At the DFT (r2SCAN) level, BaZr2F10 (C2/c) shows a mean Bader basin volume (Ba) of 24.6 Å³, a mean Bader basin volume (Zr) of 9.7 Å³ and a mean Bader basin volume (F) of 15.3 Å³.
According to r²SCAN+U, Tl$_{2}$Cu$_{2}$NiF$_{6}$ (C2/m) has a volume of 14.9 Å³/atom.